Within MEAM (force field), MnFe6Co (P4/mmm) (-1.5% biaxial strain in the (001) plane) is found to have an atomic volume of 11.6 Å³/atom.